Simulation summary

According to DFT (PBEsol), diffusion of interstitial Si in AlN (path: the lowest for long-range travel within one plane, charge 0) (remark: a rival form or path lies close; not checked against measurements) has a migration volume (positive if pressure raises the barrier) of -1.9 Å³, a slope of the migration barrier with tensile biaxial strain in the (001) plane of 93 meV/%, a slope of the migration barrier with tensile strain under uniaxial stress along [100] (minimum over orientations) of -41 meV/% and a slope of the migration barrier with tensile strain under uniaxial stress along [100] (maximum over orientations) of 115 meV/%. According to hybrid DFT (HSE06), Ge migration by the interstitial mechanism in wurtzite GaN (P63mc) (path: the lowest for long-range travel within one plane, charge +2) (remark: a rival form or path lies close; not checked against measurements) has a migration volume (positive if pressure raises the barrier) of 0.5 Å³, a slope of the migration barrier with tensile biaxial strain in the (001) plane of -234 meV/%, a slope of the migration barrier with tensile strain under uniaxial stress along [100] (minimum over orientations) of -158 meV/% and a slope of the migration barrier with tensile strain under uniaxial stress along [100] (maximum over orientations) of -27 meV/%. According to DFT (PBEsol), diffusion of interstitial Cu in ZnO (path: the lowest for long-range travel within one plane, charge +1) (remark: a rival form or path lies close; not checked against measurements) has a migration volume (positive if pressure raises the barrier) of -2.5 Å³, a slope of the migration barrier with tensile biaxial strain in the (001) plane of 6 meV/%, a slope of the migration barrier with tensile strain under uniaxial stress along [100] (minimum over orientations) of -8 meV/% and a slope of the migration barrier with tensile strain under uniaxial stress along [100] (maximum over orientations) of 8 meV/%. According to hybrid DFT (HSE06), vacancy-mediated Bi diffusion on the Si sublattice in Si (path: the lowest for long-range travel, charge -1) (remark: a change of spin could lower the barrier; the same calculation in r2SCAN missed its lab check) has a migration volume (positive if pressure raises the barrier) of -10.1 Å³, a slope of the migration barrier with tensile biaxial strain in the (001) plane (minimum over orientations) of 52 meV/%, a slope of the migration barrier with tensile biaxial strain in the (001) plane (maximum over orientations) of 96 meV/%, a slope of the migration barrier with tensile strain under uniaxial stress along [110] (minimum over orientations) of -41 meV/% and a slope of the migration barrier with tensile strain under uniaxial stress along [110] (maximum over orientations) of 90 meV/%. At the DFT (PBEsol) level, diffusion of interstitial Sn in monoclinic HfO2 (No. 14) (path: the lowest for long-range travel within one plane, charge +4) (remark: a rival form or path lies close; not checked against measurements) shows a migration volume (positive if pressure raises the barrier) of 8.7 Å³, a slope of the migration barrier with tensile biaxial strain in the (001) plane of -93 meV/% and a slope of the migration barrier with tensile strain under uniaxial stress along [100] of -78 meV/%. According to DFT (r2SCAN), diffusion of interstitial Zn in 4H-SiC (path: the lowest for long-range travel within one plane, charge 0) (remark: a rival form or path lies close; not checked against measurements) has a migration volume (positive if pressure raises the barrier) of -0.1 Å³, a slope of the migration barrier with tensile biaxial strain in the (001) plane of 76 meV/%, a slope of the migration barrier with tensile strain under uniaxial stress along [100] (minimum over orientations) of 20 meV/% and a slope of the migration barrier with tensile strain under uniaxial stress along [100] (maximum over orientations) of 52 meV/%. According to RPBE, vacancy-mediated P diffusion on the Si sublattice in C54-TiSi2 (path: the lowest for long-range travel along one line) (remark: a rival form or path lies close; not checked against measurements) has a migration volume (positive if pressure raises the barrier) of 1.9 Å³, a slope of the migration barrier with tensile biaxial strain in the (001) plane of -25 meV/% and a slope of the migration barrier with tensile strain under uniaxial stress along [100] of -32 meV/%. At the DFT (r2SCAN) level, vacancy-mediated Pt diffusion on the Nb sublattice in Nb (path: the lowest for long-range travel) (remark: an unconfirmed saddle; the same calculation in PBEsol missed its lab check) shows a migration volume (positive if pressure raises the barrier) of 0.7 Å³, a slope of the migration barrier with tensile biaxial strain in the (110) plane (minimum over orientations) of -66 meV/%, a slope of the migration barrier with tensile biaxial strain in the (110) plane (maximum over orientations) of 59 meV/% and a slope of the migration barrier with tensile strain under uniaxial stress along [100] of -2 meV/%. At the DFT (PBEsol) level, vacancy-mediated Mg diffusion on the Al sublattice in theta-Al2O3 (No. 12) (path: the lowest for long-range travel along one line, charge -4) (remark: a rival form or path lies close; the pair may not be bound; not checked against measurements) shows a migration volume (positive if pressure raises the barrier) of 8.3 Å³, a slope of the migration barrier with tensile biaxial strain in the (001) plane of -256 meV/% and a slope of the migration barrier with tensile strain under uniaxial stress along [100] of -1 meV/%. According to DFT (r2SCAN), Cu migration by the interstitial mechanism in C (Fd-3m) (path: the lowest for long-range travel, charge 0) (remark: a rival form or path lies close; this method missed its lab check) has a migration volume (positive if pressure raises the barrier) of -1.0 Å³, a slope of the migration barrier with tensile biaxial strain in the (001) plane (minimum over orientations) of 38 meV/%, a slope of the migration barrier with tensile biaxial strain in the (001) plane (maximum over orientations) of 59 meV/%, a slope of the migration barrier with tensile strain under uniaxial stress along [110] (minimum over orientations) of -176 meV/% and a slope of the migration barrier with tensile strain under uniaxial stress along [110] (maximum over orientations) of 214 meV/%. According to RPBE, vacancy-mediated Si diffusion on the W sublattice in W (path: the lowest for long-range travel) (remark: the same calculation in PBEsol missed its lab check) has a migration volume (positive if pressure raises the barrier) of 0.3 Å³, a slope of the migration barrier with tensile biaxial strain in the (110) plane (minimum over orientations) of -69 meV/%, a slope of the migration barrier with tensile biaxial strain in the (110) plane (maximum over orientations) of 47 meV/%, a slope of the migration barrier with tensile strain under uniaxial stress along [100] (minimum over orientations) of -9 meV/% and a slope of the migration barrier with tensile strain under uniaxial stress along [100] (maximum over orientations) of 1 meV/%. At the RPBE level, vacancy-mediated Pd diffusion on the Rh sublattice in Rh (path: the lowest for long-range travel) (remark: a rival form or path lies close; the same calculation in PBEsol missed its lab check) shows a migration volume (positive if pressure raises the barrier) of 3.1 Å³, a slope of the migration barrier with tensile biaxial strain in the (111) plane (minimum over orientations) of -83 meV/%, a slope of the migration barrier with tensile biaxial strain in the (111) plane (maximum over orientations) of -57 meV/%, a slope of the migration barrier with tensile strain under uniaxial stress along [100] (minimum over orientations) of -120 meV/% and a slope of the migration barrier with tensile strain under uniaxial stress along [100] (maximum over orientations) of 36 meV/%.